Formula, Space group, Case, Functional, Remark, ¹⁷O quadrupolar coupling constant CQ [MHz], Voronoi atomic spin population ρ [electrons]
theta-Al2O3, C2/m, "vacancy of Al, charge -2, spin 1/2, on the Al site with 4 O at a mean 1.77 Å, about Cs symmetry, nucleus: O with 4 Al at 1.80 to 2.07 Å, 2.62 Å from the atom with the most spin, mean of 2 alike", r²SCAN on HSE06 geometries, -, -0.88, 0.036
alpha-quartz SiO₂, -, "Zr substitutional on Si (Zr(Si)), charge -1, spin 1/2, about C2 symmetry, nucleus: O with 2 Si at 1.61 to 1.62 Å, 3.52 Å from the atom with the most spin, mean of 2 alike", r²SCAN on HSE06 geometries, "a lower, rearranged state exists", -5.26, 0.018
monoclinic HfO2, P21/c, "C on O's site next to Si on Hf's site, charge +1, spin 1/2, on the O site with 4 Hf at a mean 2.20 Å, about C1 symmetry, nucleus: O with 3 Hf at 2.01 to 2.13 Å, 3.13 Å from the atom with the most spin", r²SCAN on HSE06 geometries, this charge is never the stable one, 0.45, 0.014